DFT results

Calculations on CsTaTe3 (space group P6_3/mmc) with r2SCAN meta-GGA yield an average DOS within approximately ±0.2 eV of the Fermi level of 0.342 states/eV per atom.

Calculations on monoclinic OTi with GGA-PBE yield an average DOS within approximately ±0.2 eV of the Fermi level of 0.386 states/eV per atom.